DFT results

K2SmBiSe4 (space group P2/m); r²SCAN+rVV10; electron effective mass along b 0.19 m_0; effective electron mass at 6° to the a* axis 0.53 m_0; effective mass of electrons at an angle of 6° to the crystallographic c axis 1.3 m_0
Ba$_{2}$Au$_{4}$ZnSi$_{3}$ (space group P-4m2, #115); DFT-r2SCAN; modulus of rigidity 34.9 GPa; elastic modulus (E) 91.5 GPa; ν 0.31; D$_{calc}$ 9.36 g/cm^3; bulk modulus (K) 81.0 GPa; universal elastic anisotropy index 0.56
CaLaCuAl (space group F-43m); DFT-r2SCAN; n(La 5d) per atom summed over filled states 2.6; centroid of the occupied La 5d PDOS (E$_{F}$ = 0) -1.70 eV; n(La 4f) per atom summed over filled states 0.1; centroid of the occupied La 4f PDOS (E$_{F}$ = 0) -1.01 eV; n(Cu 3d) per atom summed over filled states 9.8; centroid of the occupied Cu 3d PDOS (E$_{F}$ = 0) -2.55 eV
Mn5Cr(PO4)6 (space group P1); r²SCAN+U shifted to the HSE06 gap; n(589 nm) at 26° from the b axis 2.11; n (λ = 589 nm, E at 8° to c) 2.21; index of refraction at 45° to the a-axis for a wavelength of 589 nm 2.28